First-principles data

At the HSE06@PBE level, MgSnO2 (P21/m) (+3.6% shear strain between [001] and [010]) shows a computed direct band gap of 3.131 eV. At the PET-OMAD-S (machine-learned potential) level, TiMo2 (I4/mmm) shows a modulus of rigidity (Hill average) of 65.14 GPa, a modulus of elasticity (Hill average) of 175.5 GPa, a C11 of 318.7 GPa, a C12 of 131.2 GPa, a C13 of 132.5 GPa and a C33 of 290.8 GPa.